With r²SCAN+rVV10, we obtain for the etch step (*Si)3SiF + HCl(g) → (*Si)2SiClF + *SiH (HCl breaking the Si-Si back bond) on Si(111) with a monolayer of F (one on each outermost Si atom) (1.15 nm² surface cell) a product Si-Cl bond length (new bond) of 2.05 Å and a product Si-H bond length (new bond) of 1.50 Å.